Computed values

Crystal, Symmetry, Theory, Mean Bader basin volume (Sc) [Å³], Mean Bader basin volume (Ni) [Å³], Mean Bader basin volume (Te) [Å³]
tetragonal Ni2Sc5Te, "I4/mcm, No. 140", DFT (r2SCAN), 13.9, 25.9, 37.8